Computed values

Crystal; Space group; System; Theory; Remark; Result
amorphous MgSiO3; -; one H2 molecule, at one cell's lowest site, centred 2.45 Å from the nearest atom of the undisturbed glass, closest contact H to Mg 2.43 Å; PBE0-D3(BJ) on r2SCAN+rVV10 geometries; "not checked against measurements; a learned potential made the glass"; gas insertion energy E_ins (w.r.t. the free gas, negative for binding) -0.17 eV
P42/nmc tetragonal HfO2, Al on 12.5% of cation sites, compensating O vacancies on 3.12% of O sites; -; in-plane cell vectors of the polar phase's (111) plane scaled by -2% biaxial strain, own orientation of lowest energy, one special quasi-random Hf28Al4O62 cell; r2SCAN+rVV10; "not checked against measurements; the tetragonal cell is distorted, and is tetragonal only on average"; computed band-gap energy (counting any defect levels) 4.68 eV
gas-phase dissociative ionization e⁻ + Se(NH2)(NEtMe) → Se(NEtMe)⁺ + NH2 + 2 e⁻; -; -; PBE0-D3(BJ)//ωB97X-D3(BJ); not checked against measurements; thermodynamic threshold energy at 0 K 9.77 eV
methylated a-SiO2 representing SiOCH, with surface densities of 2.8 nm⁻² for Si-CH3 and 1.4 nm⁻² for OH; -; iodoethane adsorbed, A = 1.45 nm² per cell; r2SCAN+rVV10; "not checked against measurements; one patch of a glass that a learned potential made; the slab may have a lower form"; ΔE_ads for the molecularly adsorbed state (negative = stable) -0.54 eV
gaseous PbF; -; name: lead monofluoride; ωB97M-V//ωB97X-D3(BJ); not checked against measurements; "ionization energy without geometry relaxation 7.60 eV; adiabatic IP 7.53 eV; electron affinity (vertical) 0.82 eV; adiabatic electron affinity 0.92 eV; vertical detachment energy (VDE) of the anion 0.97 eV"
monoclinic ZrO2; P21/c; Ge on Zr's site, charge +1, spin 1/2, about C1 symmetry, nucleus: Ge with 6 O at 1.85 to 2.18 Å, part of the defect, 2.88 Å from the atom with the most spin; r2SCAN on HSE06 geometries; -; "germanium-73 quadrupole coupling constant (QCC) -21.7 MHz; spin-up minus spin-down electron count in the atom's Voronoi cell -0.003 electrons"
Mn replacing Si at the (112)[1-10] STGB in C11b MoSi2; -; solute at the most compressed Si site of the GB, 1 atom per 0.82 nm²; r2SCAN meta-GGA; not checked against measurements; energy of the segregated solute minus that of the solute on a substitutional site in bulk MoSi2 -0.14 eV
atomic H adsorbed on Ge(110), with one H on each top Ge atom; -; coverage of 0.74 nm⁻²; r2SCAN+rVV10; "not checked against measurements; at best metastable, as a reacted form is lower in r2SCAN+rVV10; a bond of the surface opens"; "ΔE_ads (negative means binding) -1.02 eV; binding energy relative to ½ H2 (negative = more stable than ½ H2) 1.31 eV"
gaseous Co(O)H2; -; name: dihydridooxocobalt; binary-encounter-Bethe (BEB) theory on Hartree-Fock orbitals with an ωB97M-V threshold; "not checked against measurements; Hartree-Fock's electronic state may differ from DFT's; a species has a lower, rearranged form"; "total electron-impact ionization cross section at 10 eV 0.0129 Å²; total electron-impact ionization cross section at 12 eV 0.155 Å²; total electron-impact ionization cross section at 15 eV 0.546 Å²; total electron-impact ionization cross section at 20 eV 1.46 Å²; total electron-impact ionization cross section at 30 eV 2.94 Å²; total electron-impact ionization cross section at 50 eV 4.33 Å²"
gas-phase reaction ZnCl(OMe) → Zn(OMe) + Cl; -; -; PBE0-D3(BJ); -; "bond dissociation enthalpy at 298 K 428.0 kJ mol⁻¹; ΔS_rxn at 298 K and 1 bar 132 J/(mol K)"
c-diindium trioxide; -; interstitial oxygen, charge -1, spin 1/2, about C1 symmetry, nucleus: O with 4 In at 2.15 to 2.43 Å and 1 O at 2.23 Å, part of the defect and with the most spin; r2SCAN on HSE06 geometries; "this charge is never the stable one; in a test radical the isotropic part was over 25% off the all-electron value"; "¹⁷O isotropic hyperfine coupling constant -80.0 MHz; electron–nuclear dipolar coupling constant T for ¹⁷O (A∥ = A_iso + 2T) -97.8 MHz"
single Pt atom on freestanding 1H-WSe2 monolayer with two adjacent Se column vacancies (four Se atoms missing); -; -; RPBE on r2SCAN+rVV10 geometries; the same calculation in r2SCAN+rVV10 missed its lab check; "maximum binding energy over all sites, relative to the free atom (positive = bound) 4.55 eV; transition-state energy relative to the isolated atom, for passage through the sheet -3.41 eV; energy of the most strongly bound site measured from the adatom state on the pristine sheet -2.82 eV; transition-state energy for passing through the sheet, relative to an adatom on the pristine sheet -1.67 eV"
one Bi atom on free-standing monolayer 1H-TaS2 with one S vacancy in the upper face; -; where it lands from below; rev-vdW-DF2; -; "atoms-in-molecules (AIM) charge on Bi 0.69 e; atomic moment of bismuth by Hirshfeld analysis 0.00 μ_B; total spin magnetic moment 0 μ_B; closest Bi–S distance 2.62 Å; closest Bi–Ta distance 3.06 Å"
single Cu atom on freestanding 1H-WS2 monolayer with one S vacancy in the top S layer; -; -; RPBE on r2SCAN+rVV10 geometries; the same calculation in r2SCAN+rVV10 missed its lab check; "maximum binding energy over all sites, relative to the free atom (positive = bound) 2.03 eV; transition-state energy relative to the isolated atom, for passage through the sheet 3.81 eV; energy of the most strongly bound site measured from the adatom state on the pristine sheet -1.49 eV; transition-state energy for passing through the sheet, relative to an adatom on the pristine sheet 4.35 eV"
[Cu(C2H4NO2)(H2O)] = [Cu(C2H4NO2)(OH)]⁻ + H⁺ in aqueous solution; -; ligand, in any protonation state: glycinate; ωB97M-V/SMD//B3LYP-D4 with no outer waters and a literature proton hydration energy; "this method missed its lab check; the method's mean absolute error on like measurements is 4.1 log units"; "−log Ka at 25 °C 9.8; standard molar Gibbs energy of reaction at 25 °C 55.9 kJ mol⁻¹"
asymmetric 45.0° grain boundary (4 -4 1)/(-1 -14 10) (Σ99) in fcc Rh; -; -; LAK + Landauer transport; the same calculation in r2SCAN missed its lab check; "resistance–area product (RA) 0.461 fΩ m²; mean probability of electron backscattering into the (4 -4 1) grain for incidence from that grain 51.7 %; mean probability of electron backscattering into the (-1 -14 10) grain for incidence from that grain 52.2 %; ballistic Landauer conductance per unit area 1.127 ×10¹⁵ S/m²"